Computed values

Within r²SCAN+rVV10, Ge2TeSe2 [Cc] (gap: HSE06, wavelength: 589, thickness: 500) is found to have a calculated Kane energy at the minimum direct band gap of 0.08 eV.
Within r2SCAN meta-GGA, Ni6Ir7 [R-3m] is found to have a volume of 14.5 Å³ per atom.
Na2Sc(CO3)(PO4) [P21/m] was studied in PBE0 (remark: without LO-TO splitting), where its highest optical phonon frequency at Γ equals 1686 1/cm.
Within r²SCAN+U, Tl2Cu3(SeO3)6 [P-1] (remark: with a line 96% as strong at 721 cm⁻¹) is found to have a position of the strongest IR band of 639 1/cm.
Within HSE06 hybrid DFT, spinel ZnIn2O4 [Fd-3m] is found to have a lattice thermal conductivity along the a axis at 300 K from the Boltzmann transport equation with HSE06 of 17.09 W/m·K, a b-axis lattice thermal conductivity at 300 K (HSE06, phonon BTE) of 17.09 W/m·K, a HSE06 lattice thermal conductivity κ_lat in the c direction at 300 K from the phonon Boltzmann equation of 17.09 W/m·K, a phonon mean free path at 50% cumulative lattice thermal conductivity at 300 K (BTE, HSE06) of 111.6 nm, a Tr(κL)/3 of the isotope-pure crystal at 300 K from the phonon Boltzmann equation with HSE06 of 17.26 W/m·K and a fractional four-phonon scattering rate Γ4/Γ_tot of heat-carrying phonons at 300 K from the HSE06 Boltzmann transport equation (BTE) of 5.0 %.
Within r2SCAN meta-GGA, intermetallic LaPd2Ga3 [P6/mmm] is found to have a calculated density of 8.47 g cm⁻³, an energy relative to competing phases of 19 meV/atom, a cohesive energy (E_coh) of 4.24 eV atom⁻¹ and a N(EF) of 0.38 per eV per atom.
Within r2SCAN meta-GGA, W3TeO12 [P1] is found to have a volume of 12.6 Å³ per atom.
Within Slack's formula on r²SCAN+rVV10's elastic constants, wurtzite MgSe [P63mc] is found to have a lattice thermal conductivity at 300 K from the Slack model of 2.2 W/m·K.
the lanthanum iridium phosphide LaIrP [I41md] was studied in r²SCAN, quasi-harmonic to first order, where its mean linear thermal expansion coefficient at 300 K from r2SCAN equals 8.5 ppm/K, its average linear thermal expansion coefficient from 300 to 1000 K calculated with r2SCAN equals 9.0 ppm/K, its Grüneisen γ (300 K, r²SCAN) equals 1.78 and its isochoric temperature derivative of pressure at 300 K from r2SCAN equals 3.42 MPa/K.
Within r²SCAN+rVV10, CaGd2Te4 [P2/m] is found to have a calculated density of 5.91 g cm⁻³, an energy relative to competing phases of 20 meV/atom and a cohesive energy (E_coh) of 4.68 eV atom⁻¹.
The (100) surface plane of intermetallic Re3Fe13 [Amm2] was studied in r2SCAN meta-GGA, where its γ_surf equals 2.71 J/m2.
Within r2SCAN meta-GGA, AlSiP [R3m] is found to have a volume of 20.5 Å³ per atom.
Within r²SCAN+rVV10, rhombohedral Ir3Te8 is found to have a volume of 24.5 Å³ per atom.
the scandium zinc germanide ScZnGe [P63/mmc] was studied in r2SCAN meta-GGA, where its unscreened plasma frequency ωp from the r²SCAN functional equals 2.48 eV, its line resistivity at 8 nm linewidth and 300 K (square cross-section, r2SCAN) equals 57.4 μΩ·cm, its ρph(77 K) from Ziman's formula with r2SCAN equals 4.63 μΩ·cm, its Drude relaxation time at 300 K (r2SCAN) equals 25.0 fs, its phonon-limited temperature coefficient of resistivity α (300 K) equals 0.367 % per K and its resistivity anisotropy ρ_max/ρ_min (r2SCAN) equals 2.27.
Within r²SCAN with independent particles and HSE06's gap, at long wavelengths, the cesium tin phosphide Cs2SnP2 [Ibam] (gap: HSE06, wavelength: 589, thickness: 500) is found to have a static refractive index in the independent-particle approximation of 2.40 and a zero-frequency birefringence at the independent-particle level of 0.269.
the copper indium gallium telluride Cu2InGaTe4 [I-4] was studied in r²SCAN+rVV10, where its κL along a at 300 K (BTE, r2SCAN) equals 8.69 W/m·K, its BTE-calculated b-direction phonon thermal conductivity κph at 300 K in r2SCAN equals 8.69 W/m·K, its r2SCAN BTE lattice thermal conductivity along c at 300 K equals 8.10 W/m·K, its phonon mean-free-path at a normalised accumulated thermal conductivity of 0.5 at 300 K (Peierls–Boltzmann equation, r²SCAN) equals 153.5 nm, its isotopically pure average lattice thermal conductivity at 300 K (r2SCAN, BTE) equals 8.62 W/m·K and its Γ_4ph/Γ_total of heat-carrying phonons at 300 K (r2SCAN, BTE) equals 16.3 %.
Within r2SCAN meta-GGA, TbSb [Fm-3m] (remark: 4f moments left out) is found to have a total magnetic moment per atom of 0.00 μ_B/atom.
The (12-31) surface plane of intermetallic Co4Ni3 [P63/m] was studied in r²SCAN+rVV10, where its γ_surf equals 2.81 J/m2.
Within r2SCAN meta-GGA, the praseodymium palladium arsenide Pr3Pd7As4 [C2/m] is found to have an E_f of -0.97 eV atom⁻¹.
Within r2SCAN meta-GGA, the vanadium beryllium carbide V4BeC2 [Cmcm] is found to have an E_f of -0.50 eV atom⁻¹.
Mg2SbN3 [C2/m] (temperature: 600, bands: hse06, carriers: holes, doping: 19) was studied in AMSET without the carriers' screening of phonons (r²SCAN's bands fitted to HSE06's, with spin-orbit coupling), where its AMSET thermopower at 600 K for 10¹⁹ cm⁻³ hole doping equals 547 μV/K, its AMSET power factor S²σ at optimal hole doping at 600 K equals 21.4 μW/(cm K²), its p-type PF_max (AMSET, best axis, 600 K) equals 22.8 μW/(cm K²), its best-to-worst-axis S²σ ratio at 600 K from AMSET, at the hole concentration that maximises the best-axis S²σ equals 1.1 and its maximum p-type thermoelectric figure of merit at 600 K (assumed κL) equals 0.94.
Within HSEsol, the mercury cadmium zinc selenide Hg2Cd2ZnSe5 [I-4m2] is found to have a calculated minimum direct band gap of 0.70 eV, a calculated E_gap with SO coupling of 0.58 eV, a calculated density of 6.69 g cm⁻³ and an energy relative to competing phases of 11 meV/atom.
InSb2Te4 [R-3m] was studied in r²SCAN+rVV10, where its calculated density equals 6.46 g cm⁻³, its energy relative to competing phases equals 38 meV/atom, its cohesive energy (E_coh) equals 2.77 eV atom⁻¹ and its N(EF) equals 0.45 per eV per atom.
Within r2SCAN meta-GGA, the barium dysprosium copper telluride BaDyCuTe3 [Cmcm] is found to have a κL along a at 300 K (BTE, r2SCAN) of 2.02 W/m·K, a BTE-calculated b-direction phonon thermal conductivity κph at 300 K in r2SCAN of 0.81 W/m·K, a r2SCAN BTE lattice thermal conductivity along c at 300 K of 1.08 W/m·K, a phonon mean-free-path at a normalised accumulated thermal conductivity of 0.5 at 300 K (Peierls–Boltzmann equation, r²SCAN) of 17.1 nm, an isotopically pure average lattice thermal conductivity at 300 K (r2SCAN, BTE) of 1.31 W/m·K and a Γ_4ph/Γ_total of heat-carrying phonons at 300 K (r2SCAN, BTE) of 13.6 %.